compound  functional  remark  thermochemical threshold energy at 0 K [eV]
dissociative ionization of gaseous MoO₂HCl into Mo(O)HCl + O⁺ + 2 e⁻ by electron impact  ωB97M-V//ωB97X-D3(BJ)  not checked against measurements  19.81